Computed values

Pb2SnNbO6 (P4/mmm) by optB88-vdW → density of electronic states g(E) within roughly 0.2 eV on either side of the Fermi level 0.443 states/eV per atom
AsTe (Fm-3m), (001) in-plane biaxial strain of -1% by GGA-PBEsol → average volume per atom 24.6 Å³ per atom